1. ZnSe: MPB, on r²SCAN with the gap of HSE06 minimum pitch between two waveguides at 1550 nm 1653 nm
2. Pd5B(010) slab [P21/c]: r²SCAN surface energy σ 1.57 J/m²